DFT results

Measurements on LiC6 (P6/mmm) find a plasma energy of 5.5 eV (in the basal plane, optical reflectance). According to r²SCAN, from the optical spectrum, stage-1 LiC$_6$ (wavelength: 633, thickness: 10) has a ħω_p (Drude) of 5.89 eV. At the r²SCAN, from the optical spectrum level, trigonal Cu$_2$NaTe$_2$ [P$\bar{3}$m1, no. 164] (wavelength: 633, thickness: 10) shows a ħω_p (Drude) of 3.32 eV.